Computed values

We ran PBEsol on NpNi2 (R-3m) and found that its cell length a is 4.867 Å, its lattice constant c is 12.12 Å, its mass per unit volume is 14.20 g/cm3 and its average nearest-neighbor distance ⟨dNN⟩ is 2.568 Å. When Mn2ZnGa (P4/mmm) is calculated with PBEsol, the cell length a is 3.792 Å, the lattice constant c is 3.541 Å, the mass per unit volume is 7.988 g/cm3 and the average nearest-neighbor distance ⟨dNN⟩ is 2.594 Å. We ran r2SCAN on RuCoSi4 (R-3m) (under 10 GPa pressure) and found that its cell length a is 3.712 Å, its lattice constant c is 39.29 Å, its mass per unit volume is 5.787 g/cm3, its average nearest-neighbor distance ⟨dNN⟩ is 2.295 Å, its min. Si–1NN distance is 2.210 Å and its largest Si–ligand distance in the first coordination shell is 2.634 Å. When LaHgSbS (R-3m) (-3.6% (0001) biaxial strain) is calculated with r2SCAN, the cell length a is 4.581 Å, the lattice constant c is 36.79 Å, the mass per unit volume is 7.352 g/cm3, the average nearest-neighbor distance ⟨dNN⟩ is 2.788 Å, the min. S–1NN distance is 2.778 Å and the largest S–ligand distance in the first coordination shell is 2.964 Å. When PdAu (Pm-3m) is calculated with r2SCAN, the cell length a is 3.197 Å, the mass per unit volume is 15.42 g/cm3 and the average nearest-neighbor distance ⟨dNN⟩ is 2.768 Å. We ran PBEsol on TbMn4Au (F-43m) (remark: not the ground state) and found that its cell length a is 6.965 Å, its mass per unit volume is 11.32 g/cm3 and its average nearest-neighbor distance ⟨dNN⟩ is 2.598 Å. When Ni4CuSe8 (F-43m) is calculated with PBEsol, the cell length a is 9.876 Å, the mass per unit volume is 6.413 g/cm3 and the average nearest-neighbor distance ⟨dNN⟩ is 2.345 Å. We ran PBEsol on MnFePtCo (Imm2) (-1.2% [100] uniaxial strain) and found that its cell length a is 3.541 Å, its lattice parameter b is 3.650 Å, its lattice constant c is 7.311 Å, its mass per unit volume is 12.82 g/cm3, its average nearest-neighbor distance ⟨dNN⟩ is 2.522 Å and its min. Co–1NN distance is 2.507 Å. When HgSb2SeSCl2 (Cm) is calculated with HSE06, the cell length a is 15.22 Å, the lattice parameter b is 3.922 Å, the lattice constant c is 7.687 Å, the mass per unit volume is 4.771 g/cm3, the average nearest-neighbor distance ⟨dNN⟩ is 2.742 Å and the conventional unit cell angle β is 108.3 degrees. We ran r2SCAN+D3(BJ) on Cu2MoCl6 (R-3) (+1.5% (0001) biaxial strain) and found that its cell length a is 6.296 Å, its lattice constant c is 17.27 Å, its mass per unit volume is 3.661 g/cm3, its average nearest-neighbor distance ⟨dNN⟩ is 2.240 Å, its min. Cl–1NN distance is 2.219 Å and its largest Cl–ligand distance in the first coordination shell is 2.414 Å. We ran PBEsol on ScHf5 (Cm) (under 1 GPa pressure) and found that its cell length a is 11.37 Å, its lattice parameter b is 3.153 Å, its lattice constant c is 7.406 Å, its mass per unit volume is 12.06 g/cm3, its average nearest-neighbor distance ⟨dNN⟩ is 3.071 Å and its mean bond length between the Hf site and its 12 nearest neighbours is 3.121 Å. When Co3Pt4Cu5 (P3m1) is calculated with PBEsol, the cell length a is 2.636 Å, the lattice constant c is 25.29 Å, the mass per unit volume is 13.91 g/cm3, the average nearest-neighbor distance ⟨dNN⟩ is 2.520 Å, the min. Co–1NN distance is 2.382 Å and the largest Co–ligand distance in the first coordination shell is 2.636 Å.